First-principles data

## clean Si(001) 2×1, reaction H2O(g) → OH* + H* (dissociative adsorption) at neighbouring atoms of two dimers in one row (bare Si and bare Si), 2.36 nm² cell
RPBE//r2SCAN+rVV10 results
remark: r2SCAN+rVV10 missed its lab check on barriers; the path was followed in a higher electronic state
activation energy with respect to the adsorbed reactant: 0.33 eV
apparent activation energy (TS relative to the separated reactants): -0.11 eV
reverse barrier height Eb,rev: 1.70 eV

## Ti/θ-TaN(0001) (single adatom, clean Ta-terminated surface)
rev-vdW-DF2 results
remark: the same calculation in r2SCAN+rVV10 missed its lab check on metal adatoms
adatom adsorption energy, E_ads = E(slab+atom) − E(slab) − E(atom): -5.295 eV

## Al(CH3)3_ads + MoBr4_ads → Al(CH3)3Br_ads + MoBr3_ads over Mo(110)
r2SCAN+rVV10//rev-vdW-DF2 results
remark: the same calculation in rev-vdW-DF2 missed its lab check; close to its periodic image, so may depend on the cell's size; only an estimate, as no saddle converged; a reactant or product has no intact minimum
Ea relative to separately adsorbed reactants: 0.31 eV

## interstitial B atom at the 3C-SiC(111)/tetragonal MoSi2(110) coincidence interface with Si termination on the SiC side, one solute atom per 0.71 nm², matched at 4:9 surface cells, rotated by 0.1°, SiC strained by -2% and -2.3%
r2SCAN results
remark: not checked against measurements; an idealized interface, with no sites tried inside the SiC; a lower, rearranged form isn't counted
bulk-to-free-surface segregation energy of an interstitial solute, bulk MoSi2 to MoSi2 fracture surface (negative ⇒ segregation favoured): -1.69 eV

## gaseous Mo(PMe3)2, name: bis(trimethylphosphine)molybdenum
PBE0-D3(BJ)//ωB97X-D3(BJ) results
remark: not checked against measurements; a ground state's spin is unsure; more diffuse functions might bind the anion more; the ion is at best metastable
adiabatic electron affinity: 0.09 eV
VDE of the anion: 0.24 eV

## 4H-SiC [P63mc], Be on Si's site next to interstitial O, 4H polytype, charge -2, Cs symmetry, local vibrational mode: the 2nd highest of 5, mostly of atoms other than the defect's O and Be
RPBE at r2SCAN's lattice results
harmonic vibrational frequency: 999 cm⁻¹

## cubic Laves phase Cr2Ti
LAK results
remark: not checked against measurements
ρ₀λ product (constant mean free path approximation): 14.0 ×10⁻¹⁶ Ω m²

## (B, La)-codoped w-AlN with B on 4.17% and La on 4.17% of cation sites, stress-free, one quasi-random Al44B2La2N48 cell
r2SCAN results
remark: the same calculation in r2SCAN+rVV10 missed its lab check
ε∞ perpendicular to c: 4.48
optical dielectric constant along the c-axis: 4.62

## sapphire (Al2O3), Al-site vanadium
HSE06 results
dNN(V–O) at q = -1: 2.01 Å
off-center displacement of V (charge state -1): 0.00 Å

## OH⁻-mediated Si–N bond breaking in the SiF3-NH2 cluster model of silicon nitride in water, 3 further explicit waters, etchant at 1 mol/L, associative path
B3LYP-D4/C-PCM results
remark: this method missed its lab check; ωB97M-V's Si-N barriers are far below those from measured etch rates
increase in Gibbs energy at 25 °C across the pair of points setting the barrier in ωB97M-V: 37.7 kJ/mol

## amorphous InGaZnO4 of low density (5.24 g/cm³), O atom (neighbours Ga at 1.89 Å (which has 4 O), Ga at 1.91 Å (5 O), Zn at 2.04 Å (4 O), In at 2.42 Å (5 O)), defect-free, quenched sample 2, 1 eV broadening, energy scale calibrated to ZnO's measured peak
r2SCAN with half a core hole results
remark: such values missed their lab check; a learned potential made the glass
rising-edge energy at 0.25 Mb in the O K-edge absorption spectrum: 532.88 eV
center of mass of the O K-edge XAS spectrum between 528 and 548 eV: 538.82 eV
1st peak energy in O K-XANES (of 3 peaks): 535.3 eV
energy of the 2nd of 3 maxima in the oxygen K-edge X-ray absorption spectrum: 537.2 eV
O K-edge photoabsorption peak location (no. 3 of 3): 541.7 eV

## amorphous mixed oxide of indium, gallium and zinc in the atomic proportions 4:2:3, Zn atom (bonded to 4 O; 2.34 Å from the defect) at interstitial H (charge +1; as a hydroxyl; nearest metals Zn at 2.3 Å, Zn at 2.4 Å, Zn at 2.8 Å, In at 2.9 Å and Zn at 2.9 Å)
LAK on r2SCAN geometries results
remark: such values missed their lab check; a learned potential made the glass
QCC C_Q for Zn-67: 10.5 MHz

## formation of the neutral complex [Sn(C6H4O2)(H2O)2] from [Sn(H2O)5]²⁺ and C6H4O2²⁻ with release of 3 H2O in aqueous solution, ligand, in any protonation state: catecholate
r2SCAN-D4/SMD//B3LYP-D4 with no outer waters results
remark: the same calculation in ωB97M-V/SMD missed its lab check; the method's mean absolute error on like measurements is 8.8 log units
log10 of the stability constant at 25 °C: 38.5

## phosphosilicate glass (P/Si molar ratio 0.125, simulated as Si32P4O74), one Kr atom
r2SCAN on r2SCAN+rVV10 geometries results
remark: not checked against measurements; the glass is a bond-switching model
insertion energy at the most favorable site (from the gas phase, negative when bound, median across 5 cells): 0.01 eV

## MgSiO3 glass, reaction Si-O + NH3 → Si-NH2 + H-O of one molecule with one Si-O bond, at one 1.62 Å bond picked as typical, with the attacked Si bonded to 4 O, and the leaving O to 1 Si and 3 Mg at angles of 80°, 128° and 139° to the bond
rev-vdW-DF2 on r2SCAN+rVV10 geometries results
remark: not checked against measurements; a learned potential made the glass; other bonds change too; the search is unsure in glasses with a metal; counted from a lower form of the glass
E(pre-reaction complex) − E(empty glass) − E(free molecule): 1.13 eV

## amorphous indium zinc oxide with an atomic In:Zn ratio of 2:1, Zn atom (bonded to 4 O at 1.91 to 2.12 Å), defect-free, quenched sample 1
r2SCAN with semicore states results
remark: such values missed their lab check; a learned potential made the glass
QCC C_Q for Zn-67: 21.4 MHz